Simulation summary

Crystal & Space group & System & Theory & Remark & Result \\
\hline
bis(N,N'-diisopropylacetamidinato)magnesium adsorbed on hydroxylated α-Al2O3(0001), with 15.3 bridging OH per nm² & - & not dissociated, surface concentration 0.73E14 cm-2 & r2SCAN+rVV10 & - & Bader net charge on the adsorbed molecule or its fragments 0.07 e; vacuum level shift upon adsorption 0.12 eV \\
rutile stannic oxide & P4$_{2}$/mnm & gallium incorporated on the tin sublattice, charge 0, spin 1/2, about C2v symmetry, nucleus: Sn with 6 O at 2.02 to 2.19 Å, 2.19 Å from the atom with the most spin, mean of 2 alike & PBEsol on HSE06 geometries & the isotropic part lacks core polarization & isotropic ¹¹⁹Sn hyperfine coupling constant A$_{iso}$ 143 MHz; anisotropic part (A∥ − a)/2 of the ¹¹⁹Sn hyperfine interaction 3.97 MHz \\
4H-carborundum & - & pair made of phosphorus incorporated on the carbon sublattice and phosphorus incorporated on the silicon sublattice, ground-state configuration in each charge state & DD-r2SCAN & not checked against measurements & relaxation volume in charge state 0 11.0 Å³; dE_f/dε for biaxial strain in the (001) plane, tension positive, q = 0 -308 meV/%; strain derivative of the defect formation energy for uniaxial stress along [100] (tensile strain positive), charge state 0, minimum over defect orientations -142 meV/%; strain derivative of the defect formation energy for uniaxial stress along [100] (tensile strain positive), charge state 0, maximum over defect orientations -85 meV/% \\
ordinary Si–Si bond in the vicinity of the Si(001)/SiO$_{2}$ interface & - & 0.2 Å into the amorphous SiO2 from interface 2, total charge 0, reaction: Si-Si + H2 → Si-H + H-Si & r2SCAN + transition-state theory with a kT/h prefactor & one path at one site in one model; a route with other bond changes is lower; not checked against measurements & log10 of the forward rate constant (s⁻¹) from the ZPE-corrected barrier at 125 °C -17.1; log10 of the forward rate constant (s⁻¹) from the ZPE-corrected barrier at 400 °C -4.6; decadic logarithm of the ZPVE-corrected rate constant of the reverse reaction in s⁻¹ at 125 °C -12.3; decadic logarithm of the ZPVE-corrected rate constant of the reverse reaction in s⁻¹ at 400 °C -1.7 \\
amorphous AlOF & - & reaction Al* + 3 F* + 3 HCOOH(g) → Al vacancy + Al(HCOO)3(g) + 3 HF(g) at a top Al atom (originally bonded to 4 F and 2 O), surface: rebuilt, cell area: 1.39 nm² & rev-vdW-DF2//r2SCAN+rVV10 & r2SCAN+rVV10 missed its lab check on which materials etch; one site of one small amorphous model & overall reaction energy per removed atom 4.68 eV \\
Mg and V co-doped wurtzite AlN (16.7% and 8.33% of cation sites, respectively) & - & fully relaxed, one Al$_{36}$Mg$_{8}$V$_{4}$N$_{48}$ SQS, uniform switching through the layered hexagonal (P6_3/mmc) structure & HSE06 on r2SCAN+rVV10 geometries & - & calculated energy gap (at the transition state) 1.1 eV \\
gas-phase electron-impact dissociative ionization GaFI$_{2}$ + e⁻ → F⁺ + GaI$_{2}$ + 2e⁻ & - & - & r2SCAN-D4//ωB97X-D3(BJ) & not checked against measurements & 0 K thermochemical threshold energy 22.51 eV \\
gaseous HfF2Cl & - & name: chlorodifluorohafnium & ωB97X-D3(BJ) & - & zero-point energy 0.123 eV \\